r2SCAN meta-GGA predicts that Mg14ZnAl (#123) has an electrons per atom (filled shells, Zn 3d) of 10, a band centre from the Fermi level (filled shells, Zn 3d) of -7.39 eV, an electrons per atom (filled shells, Al 3p) of 3.7 and a band centre from the Fermi level (filled shells, Al 3p) of -2.58 eV. r2SCAN meta-GGA gives Rb4TlAc3O8 (R-3m) an electrons per atom (filled shells, Rb 4p) of 5.9, a band centre from the valence band top (filled shells, Rb 4p) of -10.24 eV, an electrons per atom (filled shells, Tl 6s) of 0.9, a band centre from the valence band top (filled shells, Tl 6s) of -4.83 eV, an electrons per atom (filled shells, Tl 6p) of 0.7 and a band centre from the valence band top (filled shells, Tl 6p) of -2.03 eV. r2SCAN meta-GGA predicts that YFeAl3 (#62) has an electrons per atom (filled shells, Y 4d) of 2.2, a band centre from the Fermi level (filled shells, Y 4d) of -2.00 eV, an electrons per atom (filled shells, Fe 3d) of 7.0, a band centre from the Fermi level (filled shells, Fe 3d) of -2.18 eV, an electrons per atom (filled shells, Al 3p) of 2.2 and a band centre from the Fermi level (filled shells, Al 3p) of -3.19 eV. r2SCAN meta-GGA predicts that NaCu6Se4 (#166) has an electrons per atom (filled shells, Cu 3d) of 9.8, a band centre from the Fermi level (filled shells, Cu 3d) of -2.35 eV, an electrons per atom (filled shells, Se 4p) of 5.0 and a band centre from the Fermi level (filled shells, Se 4p) of -4.12 eV. r2SCAN meta-GGA gives Gd2YN3 (#164) an electrons per atom (filled shells, N 2p) of 4.1 and a band centre from the Fermi level (filled shells, N 2p) of -2.05 eV. r2SCAN meta-GGA gives SrPd3Au9 (#12) an electrons per atom (filled shells, Pd 4d) of 9.4, a band centre from the Fermi level (filled shells, Pd 4d) of -2.39 eV, an electrons per atom (filled shells, Au 5d) of 9.8 and a band centre from the Fermi level (filled shells, Au 5d) of -4.02 eV. r2SCAN+U predicts that MoF3 (#167) has an electrons per atom (filled shells, Mo 4d) of 3.8, a band centre from the valence band top (filled shells, Mo 4d) of -2.27 eV, an electrons per atom (filled shells, F 2p) of 5.6 and a band centre from the valence band top (filled shells, F 2p) of -4.47 eV. r2SCAN meta-GGA predicts that Ba2InSn6 (#164) has an electrons per atom (filled shells, Ba 5p) of 6.0, a band centre from the Fermi level (filled shells, Ba 5p) of -14.33 eV, an electrons per atom (filled shells, In 5s) of 1.3, a band centre from the Fermi level (filled shells, In 5s) of -5.41 eV, an electrons per atom (filled shells, In 5p) of 2.0 and a band centre from the Fermi level (filled shells, In 5p) of -3.59 eV. r2SCAN+rVV10 predicts that Y3Bi2Te (#71) has an electrons per atom (filled shells, Y 4d) of 2.0, an electrons per atom (filled shells, Bi 6s) of 1.6, a band centre from the Fermi level (filled shells, Bi 6s) of -11.49 eV, an electrons per atom (filled shells, Bi 6p) of 3.9, a band centre from the Fermi level (filled shells, Bi 6p) of -2.92 eV and an electrons per atom (filled shells, Te 5s) of 1.6. r2SCAN+rVV10 predicts that C18H12N2S2 (#5) has an electrons per atom (filled shells, C 2p) of 2.8, a band centre from the valence band top (filled shells, C 2p) of -4.54 eV, an electrons per atom (filled shells, H 1s) of 0.7, a band centre from the valence band top (filled shells, H 1s) of -5.60 eV, an electrons per atom (filled shells, N 2p) of 3.5 and a band centre from the valence band top (filled shells, N 2p) of -3.53 eV. r2SCAN+rVV10 predicts that Fr2Cr3Se6 (#12) has an electrons per atom (filled shells, Cr 3d) of 4.7, a band centre from the Fermi level (filled shells, Cr 3d) of -1.86 eV, an electrons per atom (filled shells, Se 4p) of 4.7 and a band centre from the Fermi level (filled shells, Se 4p) of -2.38 eV. r2SCAN meta-GGA predicts that MgPtAgIn (#216) has an electrons per atom (filled shells, Pt 5d) of 9.3, a band centre from the Fermi level (filled shells, Pt 5d) of -3.25 eV, an electrons per atom (filled shells, Ag 4d) of 9.8, a band centre from the Fermi level (filled shells, Ag 4d) of -5.61 eV, an electrons per atom (filled shells, In 5s) of 1.3 and a band centre from the Fermi level (filled shells, In 5s) of -6.56 eV. r2SCAN+U gives Ag2PbNpBr8 (#2) an electrons per atom (filled shells, Ag 4d) of 9.9, a band centre from the valence band top (filled shells, Ag 4d) of -2.19 eV, an electrons per atom (filled shells, Pb 6s) of 2.0, a band centre from the valence band top (filled shells, Pb 6s) of -7.08 eV, an electrons per atom (filled shells, Pb 6p) of 1.3 and an electrons per atom (filled shells, Np 6d) of 2.2. r2SCAN+U gives CuIn2GeO6 (#1) an electrons per atom (filled shells, Cu 3d) of 9.2, a band centre from the valence band top (filled shells, Cu 3d) of -3.22 eV, an electrons per atom (filled shells, In 5s) of 0.6, a band centre from the valence band top (filled shells, In 5s) of -5.01 eV, an electrons per atom (filled shells, In 5p) of 0.7 and a band centre from the valence band top (filled shells, In 5p) of -3.41 eV. r2SCAN+U+rVV10 predicts that CsKMn2Cl6 (#15) has an electrons per atom (filled shells, Cs 5p) of 6.0, a band centre from the valence band top (filled shells, Cs 5p) of -6.24 eV, an electrons per atom (filled shells, K 3p) of 6.0, a band centre from the valence band top (filled shells, K 3p) of -11.18 eV, an electrons per atom (filled shells, Mn 3d) of 5.2 and a band centre from the valence band top (filled shells, Mn 3d) of -2.25 eV. r2SCAN meta-GGA gives V2FeRuAs2 (Pm) an electrons per atom (filled shells, V 3d) of 3.9, a band centre from the valence band top (filled shells, V 3d) of -1.84 eV, an electrons per atom (filled shells, Fe 3d) of 7.1, a band centre from the valence band top (filled shells, Fe 3d) of -1.79 eV, an electrons per atom (filled shells, Ru 4d) of 7.4 and a band centre from the valence band top (filled shells, Ru 4d) of -2.82 eV. r2SCAN meta-GGA gives LaRh2GaSi (#107) an electrons per atom (filled shells, La 5d) of 2.1, a band centre from the Fermi level (filled shells, La 5d) of -2.79 eV, an electrons per atom (filled shells, La 4f) of 0.2, a band centre from the Fermi level (filled shells, La 4f) of -2.11 eV, an electrons per atom (filled shells, Rh 4d) of 8.3 and a band centre from the Fermi level (filled shells, Rh 4d) of -2.97 eV. r2SCAN+rVV10 gives Na3GdBr3Cl3 (#146) an electrons per atom (filled shells, Gd 5d) of 1.6, an electrons per atom (filled shells, Gd 4f) of 7.1, a band centre from the valence band top (filled shells, Gd 4f) of -3.58 eV, an electrons per atom (filled shells, Br 4p) of 5.6, a band centre from the valence band top (filled shells, Br 4p) of -0.92 eV and an electrons per atom (filled shells, Cl 3p) of 5.6. r2SCAN meta-GGA predicts that Cu8Ga2Al (#12) has an electrons per atom (filled shells, Cu 3d) of 9.7, a band centre from the Fermi level (filled shells, Cu 3d) of -3.50 eV, an electrons per atom (filled shells, Ga 4s) of 1.3, a band centre from the Fermi level (filled shells, Ga 4s) of -7.18 eV, an electrons per atom (filled shells, Ga 4p) of 2.7 and a band centre from the Fermi level (filled shells, Ga 4p) of -4.27 eV. r2SCAN+rVV10 gives C10H8Cu2N8 (#14) an electrons per atom (filled shells, H 1s) of 0.6 and a band centre from the valence band top (filled shells, H 1s) of -7.29 eV. r2SCAN meta-GGA predicts that PbBiO2At (I4mm) has an electrons per atom (filled shells, Pb 6s) of 1.8, a band centre from the valence band top (filled shells, Pb 6s) of -6.33 eV, an electrons per atom (filled shells, Pb 6p) of 1.1, a band centre from the valence band top (filled shells, Pb 6p) of -3.18 eV, an electrons per atom (filled shells, Bi 6s) of 1.8 and a band centre from the valence band top (filled shells, Bi 6s) of -9.48 eV. r2SCAN meta-GGA predicts that Ba2Ag3Ga4Sn (#115) has an electrons per atom (filled shells, Ba 5p) of 6.0, a band centre from the Fermi level (filled shells, Ba 5p) of -13.59 eV, an electrons per atom (filled shells, Ag 4d) of 9.8, a band centre from the Fermi level (filled shells, Ag 4d) of -5.08 eV, an electrons per atom (filled shells, Ga 4s) of 1.4 and a band centre from the Fermi level (filled shells, Ga 4s) of -5.92 eV. r2SCAN meta-GGA gives Ca8GaSn2 (#12) an electrons per atom (filled shells, Ga 4s) of 1.7, a band centre from the Fermi level (filled shells, Ga 4s) of -6.04 eV, an electrons per atom (filled shells, Ga 4p) of 3.7, a band centre from the Fermi level (filled shells, Ga 4p) of -1.37 eV, an electrons per atom (filled shells, Sn 5s) of 1.7 and a band centre from the Fermi level (filled shells, Sn 5s) of -7.50 eV. r2SCAN+rVV10 gives CsCuTe (#12) an electrons per atom (filled shells, Te 5p) of 5.1 and a band centre from the valence band top (filled shells, Te 5p) of -3.12 eV. r2SCAN meta-GGA gives BaMgAu4Sn2 (R-3m) an electrons per atom (filled shells, Sn 5p) of 3.2 and a band centre from the Fermi level (filled shells, Sn 5p) of -3.26 eV. r2SCAN+rVV10 predicts that Na2CaCeSe4 (#10) has an electrons per atom (filled shells, Ce 5d) of 2.1, an electrons per atom (filled shells, Ce 4f) of 1.0, a band centre from the valence band top (filled shells, Ce 4f) of -0.65 eV, an electrons per atom (filled shells, Se 4p) of 4.9 and a band centre from the valence band top (filled shells, Se 4p) of -1.28 eV. r2SCAN meta-GGA predicts that LaRh3GeB (Cmcm) has an electrons per atom (filled shells, La 5d) of 1.9, a band centre from the Fermi level (filled shells, La 5d) of -2.69 eV, an electrons per atom (filled shells, La 4f) of 0.2, a band centre from the Fermi level (filled shells, La 4f) of -1.78 eV, an electrons per atom (filled shells, Rh 4d) of 8.3 and a band centre from the Fermi level (filled shells, Rh 4d) of -2.85 eV. r2SCAN+U gives FeCr2V3(PO4)6 (#1) an electrons per atom (filled shells, P 3p) of 1.0, a band centre from the valence band top (filled shells, P 3p) of -6.96 eV, an electrons per atom (filled shells, O 2p) of 5.0 and a band centre from the valence band top (filled shells, O 2p) of -4.76 eV. r2SCAN+U gives Rb3Cu2HgF9 (C2) an electrons per atom (filled shells, Rb 4p) of 6.0, a band centre from the valence band top (filled shells, Rb 4p) of -8.30 eV, an electrons per atom (filled shells, Cu 3d) of 9.1, a band centre from the valence band top (filled shells, Cu 3d) of -3.03 eV, an electrons per atom (filled shells, Hg 5d) of 9.9 and a band centre from the valence band top (filled shells, Hg 5d) of -4.49 eV. r2SCAN meta-GGA gives SrPd3Ga5 (#63) an electrons per atom (filled shells, Pd 4d) of 9.3, a band centre from the Fermi level (filled shells, Pd 4d) of -3.61 eV, an electrons per atom (filled shells, Ga 4s) of 1.1, a band centre from the Fermi level (filled shells, Ga 4s) of -6.62 eV, an electrons per atom (filled shells, Ga 4p) of 2.2 and a band centre from the Fermi level (filled shells, Ga 4p) of -3.51 eV. r2SCAN meta-GGA gives Y3Pd4Ga2 (#12) an electrons per atom (filled shells, Y 4d) of 1.9, a band centre from the Fermi level (filled shells, Y 4d) of -2.39 eV, an electrons per atom (filled shells, Pd 4d) of 9.3, a band centre from the Fermi level (filled shells, Pd 4d) of -3.31 eV, an electrons per atom (filled shells, Ga 4s) of 1.2 and a band centre from the Fermi level (filled shells, Ga 4s) of -6.65 eV. r2SCAN meta-GGA gives SrCoNi (#74) an electrons per atom (filled shells, Ni 3d) of 9.0, a band centre from the Fermi level (filled shells, Ni 3d) of -1.59 eV, an electrons per atom (filled shells, Co 3d) of 7.8 and a band centre from the Fermi level (filled shells, Co 3d) of -2.26 eV.